Simulation summary

HSE06 ΔSCF on r2SCAN geometries run on amorphous InGaZnO4 of low density (5.24 g/cm³), Ga atom (neighbours O at 1.88, 1.92, 1.94, 1.95 and 1.96 Å; nearest metal Zn at 2.80 Å), defect-free, quenched sample 2 (remark: not checked against measurements; a learned potential made the glass) finished: ΔEB(Ga 2p) with respect to the pristine-film Ga average = -0.52 eV